DFT results

[r²SCAN+rVV10] In7AlP8 in F-43m: volume = 25 Å³/atom
[r²SCAN+rVV10] MgHgZn2S4 in I-42m: theoretical band gap = 2.1 eV
[r²SCAN+rVV10] HfTeO5 in Cc, (31-1) surface (remark: may be polar): surface energy = 1.6 J/m2
[DFT (r2SCAN)] YZr4N4 (31-2) in C2/m (remark: on (31−2), next to Zr): barrier to splitting gaseous H2 in r2SCAN = 0.19 eV, barrier to splitting adsorbed H2 in r2SCAN = 0.35 eV, transition-state energy for splitting H2 in r2SCAN = 0.19 eV, energy of H2's fragments side by side in r2SCAN = -1.16 eV
[r²SCAN, against HSE06's band edges] tin(II) tungstate in Pnna, nickel interstitial defect (Ni_i): defect's donor level, below the conduction-band bottom = 0.24 eV, defect's deepest level, from the nearer band edge = 0.77 eV
[DFT (r2SCAN)] TaV3C2 in Imma: net moment = 0.0 μB/atom
[r²SCAN+rVV10] Cs2AsCl5 in I4mm: density = 3.23 g/cm³, energy above competing phases = 37 meV/atom, cohesive energy = 3.04 eV/atom
[DFT (r2SCAN)] Cr3Si-type Zr3Hg: bulk modulus = 110 GPa
[the study of doping limits (r²SCAN, against HSE06's band edges)] silver gallium ditelluride in I-42d: n-type doping limit below the conduction-band bottom = 0.33 eV, p-type doping limit above the valence-band top = -0.31 eV
[BEEF-vdW, on RPBE's structures] IrCu (001) in P4/nmm: adsorption energy of H by BEEF-vdW = 0.09 eV, adsorption energy of CO by BEEF-vdW = -0.95 eV, adsorption energy of H less that of CO by BEEF-vdW = 1.04 eV
[DFT (r2SCAN)] CeRuSn (31-1) in C2/m: work function = 3.5 eV
[the study of doping limits (r²SCAN, against HSE06's band edges)] ordered Cd0.25Zn0.75S in I-42m: p-type doping limit above the valence-band top = -0.21 eV, n-type doping limit below the conduction-band bottom = -0.09 eV, higher doping limit = -0.09 eV
[vdW-DF-cx] TiTaSe in P4/nmm: density = 9.51 g/cm³, energy above competing phases = 42 meV/atom, states at Fermi level = 0.58 per eV per atom
[DFT (r2SCAN)] Ti2ZnGa3 in Cmmm, (131) surface: work function = 4.4 eV
[DFT (r2SCAN)] Mg3Pt in P63/mmc: density = 5.88 g/cm³, energy above competing phases = 17 meV/atom, cohesive energy = 3.31 eV/atom, states at Fermi level = 0.48 per eV per atom
[r²SCAN+rVV10] Rb5O2 in C2/c: shear modulus = 3 GPa, Young's modulus = 7 GPa
[DFT (r2SCAN)] ZrTaN3 in Ibca, neutral missing nitrogen atom (V_N): change of the net moment by a vacancy = 0.00 μB
[DFT (r2SCAN)] GaRuO4 in I41md: shear modulus = 93 GPa, Young's modulus = 246 GPa
[DFT (r2SCAN)] YCuS2 in P3m1: density = 4.44 g/cm³, energy above competing phases = 5 meV/atom, cohesive energy = 5.08 eV/atom
[self-consistent phonons (a learned potential corrected by r²SCAN, on DFT's structure as the potential relaxed it when warm)] Mg36Ir17Ag in P4/mmm, temperature: 300: lowest static frequency in the superlattice at 300 K by SCPH in a potential corrected to r2SCAN = 20 cm⁻¹, static frequency of the softest mode that doubles the cell at 300 K by SCPH in a potential corrected to r2SCAN = 20 cm⁻¹, static frequency of the lowest optical mode at Γ at 300 K by SCPH in a potential corrected to r2SCAN = 20 cm⁻¹, anharmonicity σ, with zero-point motion, at 300 K by SCPH in a potential corrected to r2SCAN = 0.19, volume at 300 K by SCPH in a potential corrected to r2SCAN = 16.89 Å³ per atom, vibrational free energy at 300 K by SCPH in a potential corrected to r2SCAN = -6.6 meV per atom
[DFT (r2SCAN)] Ti7TaN8 in Fm-3m: net moment = 0.0 μB/atom
[DFT (r2SCAN)] SrCaInN (150) in Cmcm: surface energy = 0.6 J/m2
[DFT (r2SCAN)] Sc2RuRh (110) in Fm-3m: work function = 4.1 eV
[DFT (r2SCAN)] Sc5In2O2 in Imma: volume = 19 Å³/atom